## SnRuTiMg (F-43m)
r2SCAN meta-GGA results
crystal density: 7.36 g/cm3
cohesive energy: 4.33 eV atom⁻¹

## ZrCl2 (P63/mmc)
r²SCAN+D4 results
crystal density: 4.10 g/cm3
energy above the convex hull of competing phases: -92 meV atom⁻¹

## SnSbSe3 (P2_1/m)
r²SCAN+rVV10 results
crystal density: 5.93 g/cm3
energy above the convex hull of competing phases: 45 meV atom⁻¹
cohesive energy: 3.20 eV atom⁻¹
DOS(E_F): 0.47 per eV per atom

## Sc2MgAl5 (P4/mmm)
r²SCAN+rVV10 results
crystal density: 2.92 g/cm3
energy above the convex hull of competing phases: 22 meV atom⁻¹
cohesive energy: 4.04 eV atom⁻¹
DOS(E_F): 0.34 per eV per atom

## Ba2SrCoO4(O2) (P-1)
r²SCAN+U results
crystal density: 5.10 g/cm3
energy above the convex hull of competing phases: 58 meV atom⁻¹

## SnPtS3 (R-3)
r²SCAN+rVV10 results
crystal density: 6.13 g/cm3
energy above the convex hull of competing phases: 213 meV atom⁻¹
cohesive energy: 4.09 eV atom⁻¹

## Ti4ScN6 (Cmcm)
r2SCAN meta-GGA results
crystal density: 4.80 g/cm3
energy above the convex hull of competing phases: 4 meV atom⁻¹
cohesive energy: 6.51 eV atom⁻¹
DOS(E_F): 0.15 per eV per atom

## V2CsO5 (P2_1/c)
r²SCAN+U results
crystal density: 3.79 g/cm3
energy above the convex hull of competing phases: -4 meV atom⁻¹
measured: density = 3.87 g/cm³ (monoclinic)

## V11Ti2Ga11O48 (P1)
r2SCAN meta-GGA results
crystal density: 5.16 g/cm3
energy above the convex hull of competing phases: 39 meV atom⁻¹
cohesive energy: 5.55 eV atom⁻¹

## AgPt4La (F-43m)
r2SCAN meta-GGA results
crystal density: 15.31 g/cm3
energy above the convex hull of competing phases: -27 meV atom⁻¹
cohesive energy: 5.71 eV atom⁻¹
DOS(E_F): 0.87 per eV per atom

## Cu3NiMnGd (Amm2)
r2SCAN meta-GGA results
crystal density: 8.54 g/cm3
energy above the convex hull of competing phases: 12 meV atom⁻¹
cohesive energy: 4.14 eV atom⁻¹
DOS(E_F): 0.43 per eV per atom

## Pb2GeTa4O13 (P2_1)
r2SCAN meta-GGA results
crystal density: 7.98 g/cm3
energy above the convex hull of competing phases: 11 meV atom⁻¹

## NbTaTi2Dy2Ca2O8N4 (P1)
r2SCAN meta-GGA results
crystal density: 6.72 g/cm3
energy above the convex hull of competing phases: 49 meV atom⁻¹

## Sn4SiTe5 (R3m)
r²SCAN+rVV10 results
crystal density: 6.22 g/cm3
energy above the convex hull of competing phases: 85 meV atom⁻¹
cohesive energy: 3.28 eV atom⁻¹

## lead aluminate (Ama2)
r2SCAN meta-GGA results
crystal density: 5.42 g/cm3
energy above the convex hull of competing phases: 6 meV atom⁻¹
cohesive energy: 5.77 eV atom⁻¹
measured: PbAl2O4 (P21): density = 5640 kg/m³

## Mg12S23 (P3)
HSE06 hybrid DFT results
crystal density: 2.55 g/cm3
energy above the convex hull of competing phases: 46 meV atom⁻¹

## Ni2NbZr3 (Fd-3m)
r2SCAN meta-GGA results
crystal density: 7.51 g/cm3
energy above the convex hull of competing phases: 102 meV atom⁻¹
cohesive energy: 5.67 eV atom⁻¹
DOS(E_F): 1.10 per eV per atom

## OsSiS (Pmn2_1)
r²SCAN+rVV10 results
crystal density: 9.12 g/cm3
energy above the convex hull of competing phases: 82 meV atom⁻¹
cohesive energy: 5.92 eV atom⁻¹

## HgCu4Ca3Ba2O10 (P4/mmm)
r²SCAN+U results
crystal density: 5.88 g/cm3
energy above the convex hull of competing phases: 6 meV atom⁻¹

## CuCsPTe2Se (P2_1/c)
r2SCAN meta-GGA results
crystal density: 4.63 g/cm3
energy above the convex hull of competing phases: 29 meV atom⁻¹
cohesive energy: 3.00 eV atom⁻¹

## CdMg6K7H8F13 (P-4m2)
r2SCAN meta-GGA results
crystal density: 2.89 g/cm3
energy above the convex hull of competing phases: 49 meV atom⁻¹
cohesive energy: 3.63 eV atom⁻¹
DOS(E_F): 0.01 per eV per atom

## 2H delafossite cuprous ferrite
r²SCAN+U results
crystal density: 5.50 g/cm3
energy above the convex hull of competing phases: 12 meV atom⁻¹
measured: CuFeO2 (delafossite, R-3m): density = 5.52 g/cm³ (calculated from cell of artificial material, X-ray density)

## Co4HfSc (F-43m), spin-paired calculation
r2SCAN meta-GGA results
crystal density: 9.77 g/cm3
cohesive energy: 5.04 eV atom⁻¹
DOS(E_F): 0.968 per eV per atom

## BiMg2KSe (P2_1/m)
r²SCAN+rVV10 results
crystal density: 4.12 g/cm3
energy above the convex hull of competing phases: 27 meV atom⁻¹
cohesive energy: 2.90 eV atom⁻¹